Calculated properties

| crystal | symmetry | case | theory | result | observed |
|---|---|---|---|---|---|
| Ti6Ge5 | Ibam | - | r²SCAN | volumetric mass density 6.19 g cm⁻³; decomposition energy ΔEd (compound minus competing phases) 15 meV atom⁻¹; cohesive energy Ec 5.03 eV atom⁻¹; total density of states (TDOS) at EF 0.85 per eV per atom | - |
| CsLi4Pb2Cl13 | P-1 | - | r2SCAN+rVV10 | volumetric mass density 3.55 g cm⁻³; decomposition energy ΔEd (compound minus competing phases) 42 meV atom⁻¹; cohesive energy Ec 3.07 eV atom⁻¹ | - |
| Ti2Ta2Hg2C3 | P-3m1 | - | r2SCAN+rVV10 | volumetric mass density 12.08 g cm⁻³; decomposition energy ΔEd (compound minus competing phases) 30 meV atom⁻¹; cohesive energy Ec 6.37 eV atom⁻¹; total density of states (TDOS) at EF 0.34 per eV per atom | - |
| Sc4Ni2ZnSn | I4/mcm | - | r²SCAN | volumetric mass density 5.09 g cm⁻³; cohesive energy Ec 4.28 eV atom⁻¹ | - |
| TlAsSe2 | P21 | - | r²SCAN | volumetric mass density 6.06 g cm⁻³; decomposition energy ΔEd (compound minus competing phases) 32 meV atom⁻¹; cohesive energy Ec 2.77 eV atom⁻¹ | - |
| NdThP3Se | P2/m | - | r²SCAN | volumetric mass density 6.52 g cm⁻³ | - |
| zinc thioaluminate | P21/m | - | r2SCAN+rVV10 | volumetric mass density 2.99 g cm⁻³; cohesive energy Ec 4.25 eV atom⁻¹ | ZnAl2S4 (wurtzite, P63mc): density = 2.727 g/cm³ (calculated from lattice parameters) |
| MgO | Fm-3m | - | r²SCAN | volumetric mass density 3.60 g cm⁻³; decomposition energy ΔEd (compound minus competing phases) -1570 meV atom⁻¹; cohesive energy Ec 5.25 eV atom⁻¹ | density = 3.58 g/cm³ (magnesia), cohesive energy = 5.225 eV per atom |
| CsTlF2 | P21/c | - | r2SCAN+rVV10 | volumetric mass density 6.53 g cm⁻³; cohesive energy Ec 3.60 eV atom⁻¹ | - |
| Cs3GaI4 | R3m | NM calculation | r2SCAN+rVV10 | volumetric mass density 4.47 g cm⁻³; cohesive energy Ec 2.77 eV atom⁻¹ | - |
| chloromagnesite (magnesium dichloride) | - | - | r2SCAN+rVV10 | volumetric mass density 2.38 g cm⁻³; decomposition energy ΔEd (compound minus competing phases) -1445 meV atom⁻¹; cohesive energy Ec 3.71 eV atom⁻¹ | density = 2.325 g/cm³ (chloromagnesite), cohesive energy = 247 kcal/mol (total bonding energy per mole of formula units) |
| AcCuSe2 | P21/c | - | r²SCAN | volumetric mass density 7.07 g cm⁻³; decomposition energy ΔEd (compound minus competing phases) 13 meV atom⁻¹; cohesive energy Ec 4.67 eV atom⁻¹ | - |